Formula & Space group & System & Functional & Remark & Result \\
\hline
Hf$_{2}$ZrTiO$_{8}$ & P-42m & -0.75% biaxial strain in the (001) plane & PET-OMat-S (machine-learned potential) & - & strain energy per atom 1.552 meV per atom; ⟨σ$_{∥}$⟩ (tension positive) -3.099 GPa \\
tausonite (SrTiO$_{3}$) & - & -1.5% biaxial strain in the (001) plane & WC & - & strain energy per atom 7.019 meV per atom; ⟨σ$_{∥}$⟩ (tension positive) -6.385 GPa \\
LaLuCO & R3m & +3% uniaxial strain along [0001], other dimensions held & DFT (PBEsol) & - & strain energy per atom 7.786 meV per atom; uniaxial normal stress (compression negative) 5.387 GPa \\
In$_{5}$PAs$_{4}$ & Cm & -3% biaxial strain in the (001) plane & r2SCAN meta-GGA & - & strain energy per atom 16.30 meV per atom; ⟨σ$_{∥}$⟩ (tension positive) -3.169 GPa \\
Nb7Co6 & R-3m & -0.75% biaxial strain in the (0001) plane & PET-OMat-S (machine-learned potential) & - & strain energy per atom 1.517 meV per atom; ⟨σ$_{∥}$⟩ (tension positive) -2.273 GPa \\
Mg$_{2}$Co$_{3}$Ni$_{3}$C$_{2}$ & P-4m2 & -1.5% biaxial strain in the (001) plane & MACE-MPA-0 (machine-learned potential) & - & strain energy per atom 5.091 meV per atom; ⟨σ$_{∥}$⟩ (tension positive) -5.121 GPa \\
PbGe$_{2}$C & P3m1 & -3% biaxial strain in the (0001) plane & rev-vdW-DF2 & doubtful & strain energy per atom 24.96 meV per atom \\
Pb$_{6}$SnSe$_{7}$ & I4/mmm & -2% uniaxial strain along [001] & MACE-MPA-0 (machine-learned potential) & - & strain energy per atom 3.817 meV per atom; uniaxial normal stress (compression negative) -2.129 GPa \\
Sn$_{5}$Ge$_{3}$Si$_{4}$ & P3m1 & -4.5% uniaxial strain along [1-100] & HSEsol & doubtful: it includes the strain energy of another functional's geometry & strain energy per atom 18.38 meV per atom \\
WMoSe$_{2}$Te$_{2}$ & P-6m2 & +2.4% biaxial strain in the (0001) plane, other dimensions held & rev-vdW-DF2 & doubtful & strain energy per atom 14.43 meV per atom \\
In2SeS & P-6m2 & +1.5% biaxial strain in the (0001) plane, other dimensions held & PBE+D3(BJ) & - & strain energy per atom 3.313 meV per atom; ⟨σ$_{∥}$⟩ (tension positive) 1.262 GPa \\
AlIn$_{3}$NSb$_{3}$ & R3m & +2.4% biaxial strain in the (0001) plane, other dimensions held & DFT (PBEsol) & - & strain energy per atom 11.42 meV per atom; ⟨σ$_{∥}$⟩ (tension positive) 2.655 GPa \\
Li$_{2}$In$_{3}$Sn$_{2}$Pb & Pmmm & -0.75% biaxial strain in the (001) plane & DFT (PBE) & doubtful & strain energy per atom 0.356 meV per atom \\
In$_{3}$AlN$_{4}$ & Pm & -2.25% uniaxial strain along [010] & DFT (PBE) & - & strain energy per atom 4.327 meV per atom; uniaxial normal stress (compression negative) -4.101 GPa \\
BN & - & atomically thin sheet, +0.75% biaxial strain in its plane & MACE-MPA-0 (machine-learned potential) & - & strain energy per atom 2.490 meV per atom; average in-plane stress σ$_{2D}$ (+ tensile, − compressive) 1.933 N/m \\
RuCu$_{3}$Al$_{8}$ & C222 & -1% biaxial strain in the (010) plane & PET-MAD-S 1.6 (machine-learned potential) & - & strain energy per atom 1.471 meV per atom; ⟨σ$_{∥}$⟩ (tension positive) -1.612 GPa \\
ZnSnF$_{6}$ & Pm & -4.5% biaxial strain in the (100) plane, other dimensions held & PET-OMAD-S (machine-learned potential) & - & strain energy per atom 23.39 meV per atom; ⟨σ$_{∥}$⟩ (tension positive) -6.593 GPa \\
ZrTiO$_{4}$ & Cmmm & +2% biaxial strain in the (001) plane, other dimensions held & rigid-ion Morse (force field) & - & strain energy per atom 15.45 meV per atom; ⟨σ$_{∥}$⟩ (tension positive) 10.13 GPa \\
TaNb$_{3}$As$_{2}$P$_{2}$ & Cm & +1.6% uniaxial strain along [100] & DFT (PBE) & - & strain energy per atom 2.442 meV per atom; uniaxial normal stress (compression negative) 3.014 GPa \\
W$_{3}$Mo$_{5}$ & Cmm2 & +1.2% uniaxial strain along [100] & EAM (force field) & - & strain energy per atom 2.645 meV per atom; uniaxial normal stress (compression negative) 4.460 GPa \\
Sc$_{4}$AlN$_{5}$ & R-3m & +2.4% biaxial strain in the (0001) plane & PET-OMAD-S (machine-learned potential) & - & strain energy per atom 17.33 meV per atom; ⟨σ$_{∥}$⟩ (tension positive) 10.57 GPa \\
ScNbC2 & R-3m & +1% biaxial strain in the (0001) plane, other dimensions held & vdW-DF-C09 & doubtful: it includes the strain energy of another functional's geometry & strain energy per atom 10.61 meV per atom \\
GeSiO$_{4}$ & Cmmm & -1% uniaxial strain along [100] & rigid-ion Morse (force field) & - & strain energy per atom 0.964 meV per atom; uniaxial normal stress (compression negative) -3.570 GPa \\
CdSnP2 & R3m & -0.8% uniaxial strain along [1-100] & PET-MAD-S 1.6 (machine-learned potential) & - & strain energy per atom 0.317 meV per atom; uniaxial normal stress (compression negative) -0.494 GPa \\